First-principles data

Compound  Space group  Theory  Remark  Mixing enthalpy with respect to P6/mmm WO₃ and P6/mmm MoO₃ [meV/atom]
MoW₂O₉  Cmmm, No. 65  MACE-MPA-0 (machine-learned potential)  doubtful: the cell and its end members may not have kept one structure  -1.746